Calculated properties

When an H atom (of a hydroxyl; nearest O at 1.010 and 1.62 Å; its O has Ga at 1.89 Å (which has 4 O), In at 2.16 Å (6 O)) at interstitial H (charge -1; as a hydroxyl; nearest metals Ga at 2.3 Å, Zn at 2.6 Å, In at 2.8 Å, In at 2.8 Å and Zn at 2.9 Å) in low-density amorphous InGaZnO4 (5.53 g/cm³) is calculated with HSE06 on r²SCAN geometries (remark: such values missed their lab check, which had only other elements; a learned potential made the glass; it may ionize in a larger cell; metals trap two of the electrons, and in HSE06 such forms are almost never as stable as charge +1; includes a lasting rearrangement of the glass), the ²H quadrupole coupling constant C_Q is 0.170 MHz and the quadrupolar asymmetry parameter ηQ is 0.12.